Simulation summary

| formula | space group | system | functional | remark | result |
|---|---|---|---|---|---|
| Ca₂Ni₂OF₁₁ | P1, #1 | short dopant–dopant distance | r2SCAN+rVV10 | - | cell spin magnetic moment 2 Bohr magnetons; max. atomic spin moment m_s 0.858 Bohr magnetons; pair interaction energy (negative = attractive) -0.010 eV |
| Ir₂CoNi | - | slab cut parallel to the (100) plane, ~7 Å thick, outermost Co replaced by Fe | HSE12 | - | max. atomic spin moment m_s 3.594 Bohr magnetons |
| SrRuAgP | P4/nmm, #129 | neutral missing Sr atom, 32-atom host supercell | PBEsol | - | average DOS within approximately ±0.4 eV of the Fermi level 0.397 states/eV per atom |
| Mo | - | slab cut parallel to the (001) plane, ~8 Å thick, outermost Mo replaced by W | vdW-DF3-opt2 | - | calculated electronic band gap 0.00 eV |
| VWRu₆ | P-6m2, #187 | neutral missing Ru atom (site 1 of 2), 24-atom host supercell, chemical potentials taken from the elemental phases | PET-MAD-S 1.6 (machine-learned potential) | - | E_f 2.51 eV |
| TaW₂S₆ | Cm, #8 | 2D sheet, 2 layers thick | r2SCAN+D3(BJ) | - | electron work function 5.88 eV |
| W | Pm-3n | Sc substituting for W (12-fold site), 1 in 32 | PBEsol | - | substitutional energy 1.38 eV |
| Li₂ZnSi | F-43m, #216 | - | optPBE-vdW | doubtful: the gap is so narrow that the bands may be inverted | m_e* 0.43 m_e |
| Y₂ScAg | P4/mmm, #123 | - | r²SCAN | - | lattice parameter a 3.542 Å; unit-cell parameter c 8.485 Å; ρ 5.158 g/cm³; nearest-neighbor distance averaged over all atoms 3.214 Å; shortest interatomic distance 3.141 Å |
| InBiSe₂ | R3m, #160 | (11-20) facet, 8.4 Å slab | LAK | - | electron affinity χ 3.25 eV |
| CsTaSBr₄ | C2, #5 | - | PET-MAD-S 1.6 (machine-learned potential) | - | ΔE_f -1.51 eV per atom |
| W₂Al₅ | P4/mbm, #127 | (100) facet, 18.2 Å slab | WC | - | average DOS within approximately ±0.2 eV of the Fermi level 0.495 states/eV per atom |